DFT results

Within PBE0-D3(BJ)//ωB97X-D3(BJ), the gas-phase dissociative electron attachment e⁻ + ZnEt(NHtBu) → ZnEt⁻ + NHtBu (remark: not checked against measurements) is found to have an E_th (thermochemical, 0 K) of 2.45 eV. the reaction Cu(Me-amd)* + H* → Cu* + HMe-amd* on Al-terminated θ-CuAl2(001) (HMe-amd: N,N'-dimethylacetamidine, Me-amd: N,N'-dimethylacetamidinate) was studied in RPBE//rev-vdW-DF2 (remark: the surface itself rearranges; only an estimate, as no saddle converged), where its activation energy E_a (reference: reactants adsorbed separately) equals 1.34 eV. Within r2SCAN+rVV10, erbium- and fluorine-doped TiO2 anatase (1 Er in place of titanium and 1 F in place of oxygen in 8 formula units) (lowest arrangement found, stress-free, space group Cmm2) (remark: not checked against measurements; 4f levels left out) is found to have a calculated band gap of 2.50 eV. Within DFT-r2SCAN, Zr_W in body-centered cubic W (remark: the same calculation in PBEsol missed its lab check) is found to have an isotropic elastic dipole (positive for lattice expansion) of 8.4 eV. Within r2SCAN + T-matrix and Boltzmann transport, B_i in diamond cubic Si [No. 227] (charge state +1, free-carrier scattering neglected) (remark: this method missed its lab check on dopants that give free carriers) is found to have a critical defect density n_c for a 10% loss of lattice thermal conductivity (LTC) at 300 K of 1.6e+19 cm⁻³ and a critical defect density n_c for a 50% loss of lattice thermal conductivity (LTC) at 300 K of 4.4e+20 cm⁻³. A Zn atom (bonded to 4 O at 1.90 to 2.03 Å) (the higher in coupling of 2 such) in non-crystalline In–Ga–Zn oxide with [In]:[Ga]:[Zn] = 1:1:2 (pristine, quenched model 1) was studied in DFT-r2SCAN (remark: such values missed their lab check; a learned potential made the glass), where its QCC C_Q for Zn-67 equals 19.8 MHz and its asymmetry η_Q of the quadrupole coupling tensor equals 0.88. The reaction Ga(CH3)3(g) → Ga(CH3)2* + CH3* (dissociative adsorption; Ga(CH3)2 goes to the N rest atom and CH3 to the Ga adatom) at an adatom and the nearest rest atom (bare Ga and bare N) on clean Ga-adatom GaN(000-1)-(2×2) surface (surface supercell of 1.05 nm²) was studied in ωB97M-V//r2SCAN+rVV10 (remark: r2SCAN+rVV10 missed its lab check on barriers), where its activation energy with respect to the adsorbed reactant equals 0.03 eV, its relative energy of the transition state (zero = separated reactants) equals -2.44 eV and its reverse activation energy equals 1.41 eV. Within scalar-relativistic Hartree-Fock, a single gas-phase pair of neutral Co and I atoms (lowest state found, referenced to the free atoms) (remark: not checked against measurements) is found to have an interaction energy ΔE_int at 1.3 Å of 46.85 eV, an interaction energy ΔE_int at 1.4 Å of 30.93 eV, an interaction energy ΔE_int at 1.5 Å of 20.49 eV, an interaction energy ΔE_int at 1.6 Å of 13.51 eV, an interaction energy ΔE_int at 1.8 Å of 5.537 eV and an interaction energy ΔE_int at 2 Å of 1.202 eV.